1. α-cristobalite SiO2(101) with 2.4 OSiMe3 and 2.4 OH per nm², N atom (in a molecule with no bond to the surface; bonded to 2 H and C; accepting an H bond from O, donating 2 H bonds to O) of intact adsorbed aniline, coverage 0.61 per nm²: PBEsol ΔSCF on r2SCAN+rVV10 geometries (remark: not checked against measurements; one of several forms of this termination) N 1s core-level shift (CLS) referenced to N bonded to 2 H and C in a free aniline molecule -1.39 eV